DFT results

compound & space group & system & functional & remark & result \\
\hline
Mg2InGa & P4/mmm, no. 123 & neutral gallium vacancy (VGa), 32-atom cell & DFT-PBEsol & - & DOS near EF (about ±0.4 eV) 0.395 states/eV per atom \\
layered lithium niobite & - & lithium-site ruthenium (RuLi), 1 in 8 & hybrid DFT (HSE06) & - & calculated HOMO-LUMO gap 1.167 eV; total magnetic moment per cell 1 Bohr magnetons; maximum site-projected spin moment 0.815 Bohr magnetons \\
NbAu4 & I4/mmm & (101) surface, 11.4 Å film & hybrid DFT (HSE06) & doubtful: it includes the strain energy of another functional's geometry & surface formation energy 1.45 J m⁻² \\
UNiSb2 (101) & P4/nmm, no. 129 & 7.7 Å film & DFT (r2SCAN) & doubtful: it includes the strain energy of another functional's geometry & surface formation energy 0.86 J m⁻² \\
CaMgPt2Al2 & P-3m1, no. 164 & - & DFT (r2SCAN) & - & lattice parameter along the a axis 4.381 Å; c lattice constant 6.828 Å \\
PdAg2 & Pnma & (001) surface, 9.1 Å film & hybrid DFT (HSE06) & - & work function φ 4.39 eV \\
Ca3Au2Zn2Sb4 & P-3m1, no. 164 & calcium-site lutetium (LuCa) (12-fold site), 1 in 9 & DFT (r2SCAN) & - & lattice parameter along the a axis 4.570 Å; c lattice constant 15.40 Å; mean dopant–neighbour distance over the 12 closest atoms 3.401 Å; relative variation of the volume per atom -1.467 % \\
ScZrPtPd & F-43m, no. 216 & - & DFT (r2SCAN) & - & calculated bandgap 0.00 eV \\
Hf2Ge & I4/mcm & - & WC+SOC & - & DOS near EF (about ±0.4 eV) 0.468 states/eV per atom \\
ZrNbN & P4/nmm, no. 129 & - & DFT (r2SCAN) & - & average volume per atom 14.5 Å³/atom \\
Co3Si & P6_3/mmc, no. 194 & silicon-site antimony (SbSi), 1 in 6 & rev-vdW-DF2 & - & DOS near EF (about ±0.4 eV) 1.351 states/eV per atom \\
BaPtPdIn2 & P4/nmm & - & r2SCAN+SOC & doubtful & DOS near EF (about ±0.2 eV) 0.594 states/eV per atom \\
CaYAgS3 & P21/m & (100) surface, 7.3 Å film & DFT-PBEsol & - & E_vac − E_VBM 5.24 eV \\
MoIr3 & P63/mmc & Co substituting for Mo, 16.7% Co & SOGGA11 & - & DOS near EF (about ±0.4 eV) 0.705 states/eV per atom; DOS spin polarization near EF -9.42 %; total magnetic moment per cell 3.055 Bohr magnetons; maximum site-projected spin moment 1.975 Bohr magnetons \\
Ta2AlC MAX phase & - & tantalum-site lithium (LiTa), 1 in 16 & DFT (r2SCAN) & - & lattice parameter along the a axis 3.077 Å; c lattice constant 13.92 Å; mean dopant–neighbour distance over the 3 closest atoms 2.139 Å; relative variation of the volume per atom -0.135 % \\
AgBGeO4 (100) & I-4, no. 82 & 9.7 Å film & hybrid DFT (HSE06) & - & calculated bandgap 3.29 eV \\
Ag2ClBr & I-42d & I substituting for Cl, 1 in 8 & DFT (r2SCAN) & - & calculated largest eigenvalue gap in the neighborhood of the Fermi level 1.544 eV; calculated HOMO-LUMO gap 1.544 eV \\
Pd6Zn2B & - & (111) film, about 9 Å thick (on the ordered crystal's own axes), with Rh for the outermost Pd & DFT-PBEsol & - & DOS near EF (about ±0.2 eV) 1.014 states/eV per atom \\
K2ZrF6 & C2/c & (110) surface, 11.3 Å film & DFT (LDA) & doubtful: it includes the strain energy of another functional's geometry & surface formation energy 0.41 J m⁻² \\
CoRuPt2Ni6Al6 & Imm2, no. 44 & - & MACE-MPA-0 (machine-learned potential) & - & ΔEf -0.54 eV atom⁻¹ \\
InAl2P2Sb (100) & I-4m2, no. 119 & 8.2 Å film & DFT (r2SCAN) & - & EA 4.04 eV \\
Mg2ZnO3 & P42/mmc & Al substituting for Zn, 1 in 8 & DFT (r2SCAN) & doubtful & energy of substitution -2.68 eV \\
Rh5NiAl4 (110) & P4/mmm, no. 123 & 4.2 Å film & hybrid DFT (HSE06) & doubtful & DOS near EF (about ±0.2 eV) 0.339 states/eV per atom; DOS spin polarization near EF -11.64 % \\
MoCo2Al (110) & Fm-3m, no. 225 & 8.2 Å film & DFT (r2SCAN) & - & average nearest-neighbor distance ⟨dNN⟩ 2.454 Å; extent of the slab's atomic coordinates along the surface normal 6.406 Å; shortest interatomic distance d_min 2.407 Å \\